trigonal Ti5NbAl2C4 in P3m1 / PET-OMAD-S (machine-learned potential) / lowest optical phonon at the zone centre (negative if imaginary): 72.18 cm⁻¹
TiWAlC in P-3m1 / DFT-LDA / formation energy: -0.46 eV/atom